DFT results

We ran ωB97X-V on the saddle point for the gas-phase MoI₄ + SiH₂Cl₂ → Mo(SiHCl₂)I₃ + HI silylation reaction (triplet PES) and found that its r_Mo–I (breaking bond) is 2.90 Å, its Mayer bond order for the Mo-I bond being cleaved is 0.70, its r_H–Si (breaking bond) is 2.01 Å, its Mayer bond order for the H-Si bond being cleaved is 0.14, its length of the developing molybdenum–silicon bond is 2.63 Å and its Mayer bond order (MBO) of the Mo–Si bond being formed is 0.76.